Computed values

Crystal	Method	Remark	Result
O vacancy filled by one H in amorphous In-Ga-Zn oxide, In:Ga:Zn atomic ratio 4:1:1	HSE06 (relaxed in HSE06)	a learned potential made the glass; not checked against measurements; leaves out levels buried in the valence band; some of its traps are shallow in r2SCAN, and may ionise in a larger cell	standard deviation over sites of the filled Kohn-Sham defect level (charge -1) 0.31 eV
oxygen vacancy occupied by one hydrogen atom in low-density amorphous InGaZnO4 (ρ = 5.53 g/cm³)	HISS	a learned potential made the glass; not checked against measurements; leaves out levels buried in the valence band; some of its traps are shallow in r2SCAN, and may ionise in a larger cell	standard deviation over sites of the filled Kohn-Sham defect level (charge -1) 0.48 eV
V_O in amorphous Ga-Zn-O (Ga:Zn = 1:2 at. ratio)	DD-PBE0	a learned potential made the glass; may be too deep; leaves out levels buried in the valence band	standard deviation over sites of the filled Kohn-Sham defect level (charge 0) 0.37 eV
an O vacancy in amorphous Ga2O3	HSE06 (relaxed in HSE06)	a learned potential made the glass; probably too shallow; leaves out levels buried in the valence band	standard deviation over sites of the filled Kohn-Sham defect level (charge 0) 0.36 eV
interstitial H in amorphous In-Zn oxide (In:Zn = 5:1)	HSE06 (relaxed in HSE06)	a learned potential made the glass; not checked against measurements; leaves out levels buried in the valence band; some of its traps are shallow in r2SCAN, and may ionise in a larger cell	standard deviation over sites of the filled Kohn-Sham defect level (charge -1, as a hydroxyl beside two trapped electrons) 0.22 eV
an O vacancy holding one H in amorphous In-Ga-Zn oxide (In:Ga:Zn = 1:2:1)	DFT (r2SCAN)	a learned potential made the glass; not checked against measurements; leaves out levels buried in the valence band; some of its traps are shallow in r2SCAN, and may ionise in a larger cell	standard deviation over sites of the filled Kohn-Sham defect level (charge -1) 0.35 eV
an O vacancy holding one H in amorphous In-Ga-Zn oxide (In:Ga:Zn = 10:1:1)	HSE06 (relaxed in HSE06)	a learned potential made the glass; not checked against measurements; leaves out levels buried in the valence band; some of its traps are shallow in r2SCAN, and may ionise in a larger cell	standard deviation over sites of the filled Kohn-Sham defect level (charge -1) 0.22 eV
O vacancy filled by one H in amorphous In-Ga-Zn oxide, In:Ga:Zn atomic ratio 2:3:1	DFT (r2SCAN)	a learned potential made the glass; not checked against measurements; leaves out levels buried in the valence band; some of its traps are shallow in r2SCAN, and may ionise in a larger cell	standard deviation over sites of the filled Kohn-Sham defect level (charge -1) 0.34 eV